Computed values

Formula & System & Theory & Remark & one-third of the trace of the ¹⁷O hyperfine tensor [MHz] & ¹⁷O hyperfine coupling A_xx (smallest-magnitude principal value) [MHz] & Principal ¹⁷O HFCC (middle in magnitude) [MHz] & Oxygen-17 principal hyperfine parameter A of largest magnitude [MHz] \\
\hline
amorphous Ga-Zn oxide (Ga:Zn = 2:1) & O atom (neighbours Ga at 1.84 Å (which has 4 O), Ga at 1.94 Å (4 O), Zn at 2.08 Å (4 O); 2.67 Å from the defect) at an O vacancy holding two H (charge +1; as H2; the missing O was bonded to 2 Ga and 2 Zn; nearest metals Ga at 2.2 Å, Ga at 2.3 Å, Zn at 2.3 Å, Zn at 2.4 Å and Zn at 3.4 Å) & r2SCAN & not checked against measurements; a learned potential made the glass; this form is never the stable one in HSE06 & -71.7 & -63.5 & -63.6 & -88.0 \\
amorphous InGaZnO4 & O atom (neighbours Ga at 1.84 Å (which has 4 O), In at 2.23 Å (4 O), Zn at 2.35 Å (5 O), In at 2.40 Å (6 O); 5.22 Å from the defect) at an O vacancy holding one H (charge 0; as H on metal; the missing O was bonded to 3 In; nearest metals In at 2.0 Å, In at 2.2 Å, In at 2.3 Å, Zn at 3.1 Å and In at 3.1 Å) & r2SCAN & not checked against measurements; a learned potential made the glass; the structure isn't a minimum in HSE06; it may ionize in a larger cell; this form is never the stable one in HSE06 & -40.5 & -33.0 & -33.1 & -55.5 \\
amorphous Ga2O3 & O atom (neighbours Ga at 1.89 Å (which has 3 O), Ga at 1.89 Å (4 O), Ga at 1.97 Å (5 O); 2.98 Å from the defect) at an O vacancy holding one H (charge 0; as H on metal; the missing O was bonded to 3 Ga; nearest metals Ga at 1.8 Å, Ga at 2.3 Å, Ga at 2.8 Å, Ga at 3.1 Å and Ga at 3.6 Å) & HSE06 on r2SCAN geometries & not checked against measurements; a learned potential made the glass; this form is never the stable one in HSE06 & -73.0 & -58.0 & -58.0 & -102 \\
amorphous In-Ga oxide (In:Ga = 3:1) & O atom (neighbours Ga at 1.89 Å (which has 4 O), Ga at 1.91 Å (3 O), In at 2.38 Å (6 O), In at 2.44 Å (7 O); 3.16 Å from the defect) at an O vacancy with one H 2.6 Å away (charge 0; as H on metal; the missing O was bonded to 2 In and 1 Ga; the metals nearest to the vacant site are Ga at 1.9 Å, In at 2.3 Å, In at 2.3 Å, Ga at 3.0 Å and In at 3.4 Å) & r2SCAN & not checked against measurements; a learned potential made the glass; this form is never the stable one in HSE06 & -39.8 & -29.5 & -29.6 & -60.4 \\
amorphous Ga-Zn mixed oxide with a molar Ga-to-Zn ratio of 1:2 & O atom (neighbours Zn at 1.92 Å (which has 3 O), Zn at 1.95 Å (4 O), Zn at 1.97 Å (4 O), Zn at 2.10 Å (4 O); 2.84 Å from the defect) at an O vacancy holding one H (charge 0; as H on metal; the missing O was bonded to 4 Zn; nearest metals Zn at 1.5 Å, Zn at 1.6 Å, Zn at 1.8 Å, Zn at 2.4 Å and Zn at 3.5 Å) & HSE06 on r2SCAN geometries & not checked against measurements; a learned potential made the glass; this form is never the stable one in HSE06 & -45.3 & -34.4 & -34.8 & -66.8 \\
amorphous In-Ga-Zn oxide (In:Ga:Zn = 3:1:1) & O atom (neighbours In at 2.15 Å (which has 6 O), In at 2.15 Å (5 O), In at 2.21 Å (6 O), In at 2.38 Å (4 O); 3.65 Å from the defect) at an O vacancy holding one H (charge 0; as H on metal; the missing O was bonded to 2 In and 2 Zn; nearest metals Zn at 1.9 Å, In at 2.3 Å, In at 2.3 Å, Zn at 2.5 Å and Zn at 3.1 Å) & r2SCAN & not checked against measurements; a learned potential made the glass; it may ionize in a larger cell; this form is never the stable one in HSE06 & -48.6 & -43.8 & -43.8 & -58.3 \\
amorphous indium gallium zinc oxide with an atomic ratio of In:Ga:Zn = 1:3:6 & O atom (neighbours Ga at 1.85 Å (which has 3 O), Zn at 2.02 Å (6 O), Zn at 2.17 Å (4 O), In at 2.25 Å (5 O); 2.42 Å from the defect) at an O vacancy with one H 2.8 Å away (charge 0; as H on metal; the missing O was bonded to 2 In, 1 Ga and 1 Zn; the metals nearest to the vacant site are In at 1.2 Å, Zn at 1.9 Å, Ga at 2.5 Å, In at 3.2 Å and Zn at 3.4 Å) & LAK on r2SCAN geometries & not checked against measurements; a learned potential made the glass; it may ionize in a larger cell; this form is never the stable one in HSE06 & -47.6 & -40.6 & -40.7 & -61.4 \\
amorphous In-Ga-Zn oxide (In:Ga:Zn = 10:1:1) & O atom (neighbours Zn at 1.92 Å (which has 4 O), Ga at 1.94 Å (4 O), In at 2.24 Å (4 O), In at 2.28 Å (5 O); 3.47 Å from the defect) at an O vacancy holding one H (charge 0; as H on metal; the missing O was bonded to 2 In and 1 Ga; nearest metals In at 2.1 Å, Ga at 2.2 Å, In at 2.4 Å, Zn at 3.8 Å and In at 3.9 Å) & LAK on r2SCAN geometries & not checked against measurements; a learned potential made the glass; it may ionize in a larger cell; this form is never the stable one in HSE06 & -69.7 & -57.6 & -57.9 & -93.7 \\
amorphous indium gallium zinc oxide with an atomic ratio of In:Ga:Zn = 2:3:1 & O atom (neighbours In at 2.06 Å (which has 6 O), In at 2.09 Å (4 O), In at 2.12 Å (6 O); 3.33 Å from the defect) at an O vacancy with one H 4.0 Å away (charge 0; as H on metal; the missing O was bonded to 2 In and 2 Ga; the metals nearest to the vacant site are In at 1.7 Å, Zn at 1.8 Å, Ga at 2.2 Å, Ga at 3.2 Å and Ga at 3.6 Å) & r2SCAN & not checked against measurements; a learned potential made the glass; it may ionize in a larger cell; this form is never the stable one in HSE06 & -55.0 & -45.0 & -45.2 & -74.8 \\
amorphous Ga-Zn oxide (Ga:Zn = 5:1) & O atom (neighbours Ga at 1.82 Å (which has 4 O), Zn at 1.90 Å (4 O), Zn at 1.92 Å (4 O); 2.69 Å from the defect) at an O vacancy holding two H (charge +1; as two H on metals; the missing O was bonded to 2 Ga and 1 Zn; nearest metals Ga at 1.8 Å, Ga at 2.2 Å, Zn at 2.3 Å, Ga at 2.9 Å and Ga at 3.2 Å) & HSE06 on r2SCAN geometries & a learned potential made the glass; the structure isn't a minimum in HSE06; this form is never the stable one in HSE06 & -18.4 & -8.6 & -8.7 & -37.8 \\
amorphous indium gallium zinc oxide with an atomic ratio of In:Ga:Zn = 4:2:3 & O atom (neighbours Ga at 1.88 Å (which has 4 O), Ga at 1.97 Å (2 O), In at 2.12 Å (5 O), Zn at 2.31 Å (4 O); 2.64 Å from the defect) at an O vacancy holding one H (charge 0; as H on metal; the missing O was bonded to 1 In, 1 Ga and 1 Zn; nearest metals Ga at 2.1 Å, Zn at 2.2 Å, In at 2.5 Å, Zn at 3.0 Å and Zn at 3.5 Å) & r2SCAN & not checked against measurements; a learned potential made the glass; it may ionize in a larger cell; this form is never the stable one in HSE06 & -35.9 & -26.2 & -26.8 & -54.6 \\
amorphous In-Ga oxide (In:Ga = 1:2) & O atom (neighbours Ga at 1.82 Å (which has 3 O), Ga at 1.88 Å (4 O), Ga at 2.19 Å (5 O); 2.92 Å from the defect) at an O vacancy (charge +1; the missing O was bonded to 3 Ga; nearest metals Ga at 1.6 Å, Ga at 1.8 Å, Ga at 2.1 Å, In at 3.1 Å and Ga at 3.6 Å) & r2SCAN & not checked against measurements; a learned potential made the glass; it may ionize in a larger cell; this form is never the stable one in HSE06 & -50.9 & -40.5 & -40.9 & -71.3 \\
amorphous indium gallium zinc oxide with an atomic ratio of In:Ga:Zn = 4:1:1 & O atom (neighbours Zn at 1.95 Å (which has 4 O), Zn at 1.99 Å (5 O), Zn at 2.13 Å (4 O), In at 2.14 Å (3 O); 3.32 Å from the defect) at an O vacancy with one H 4.2 Å away (charge 0; as H on metal; the missing O was bonded to 1 In and 2 Ga; the metals nearest to the vacant site are In at 1.9 Å, Zn at 2.0 Å, In at 2.4 Å, In at 2.5 Å and Ga at 3.4 Å) & r2SCAN & not checked against measurements; a learned potential made the glass; the structure isn't a minimum in HSE06; this form is never the stable one in HSE06 & -30.4 & -19.0 & -19.2 & -52.9 \\
amorphous In-Zn mixed oxide with a molar In-to-Zn ratio of 1:1 & O atom (neighbours Zn at 2.00 Å (which has 4 O), In at 2.05 Å (3 O), In at 2.18 Å (6 O), In at 2.26 Å (6 O); 3.74 Å from the defect) at an O vacancy holding one H (charge 0; as H on metal; the missing O was bonded to 2 In and 1 Zn; nearest metals Zn at 1.9 Å, In at 2.1 Å, In at 2.9 Å, In at 3.2 Å and In at 3.4 Å) & LAK on r2SCAN geometries & not checked against measurements; a learned potential made the glass; it may ionize in a larger cell; this form is never the stable one in HSE06 & -38.5 & -29.8 & -30.2 & -55.6 \\
amorphous indium gallium zinc oxide with an atomic ratio of In:Ga:Zn = 2:1:1 & O atom (neighbours Ga at 1.98 Å (which has 3 O), In at 2.17 Å (5 O), Zn at 2.17 Å (3 O), In at 2.21 Å (6 O); 2.8 Å from the defect) at an O vacancy with one H 3.4 Å away (charge 0; as H on metal; the missing O was bonded to 3 In and 1 Zn; the metals nearest to the vacant site are Ga at 1.7 Å, In at 1.8 Å, In at 2.3 Å, Zn at 2.9 Å and In at 3.6 Å) & HSE06 on r2SCAN geometries & not checked against measurements; a learned potential made the glass; this form is never the stable one in HSE06 & -80.0 & -68.0 & -68.0 & -103 \\
amorphous In-Ga mixed oxide with a molar In-to-Ga ratio of 1:1 & O atom (neighbours Ga at 1.84 Å (which has 4 O), In at 2.05 Å (3 O), In at 2.19 Å (5 O); 1.9 Å from the defect) at an O vacancy with one H 3.4 Å away (charge 0; as H on metal; the missing O was bonded to 3 In and 1 Ga; the metals nearest to the vacant site are In at 1.6 Å, Ga at 2.2 Å, In at 2.3 Å, In at 3.3 Å and Ga at 3.6 Å) & r2SCAN & not checked against measurements; a learned potential made the glass; this form is never the stable one in HSE06 & -36.5 & -22.0 & -22.2 & -65.3 \\
amorphous In-Zn mixed oxide with a molar In-to-Zn ratio of 1:5 & O atom (neighbours Zn at 1.93 Å (which has 3 O), Zn at 2.01 Å (5 O), In at 2.03 Å (4 O); 2.36 Å from the defect) at an O vacancy with one H 3.3 Å away (charge 0; as H on metal; the missing O was bonded to 4 Zn; the metals nearest to the vacant site are In at 1.8 Å, Zn at 2.0 Å, Zn at 2.1 Å, In at 2.5 Å and Zn at 3.4 Å) & r2SCAN & not checked against measurements; a learned potential made the glass; it may ionize in a larger cell; this form is never the stable one in HSE06 & -15.6 & -1.1 & -1.3 & -44.5 \\